Computed values

ordered Cd0.4Hg0.4Zn0.2Se (R3m, rhombohedral) / Stillinger-Weber (force field) (remark: without LO-TO splitting) / highest-frequency Γ mode without LO–TO splitting: 309 cm⁻¹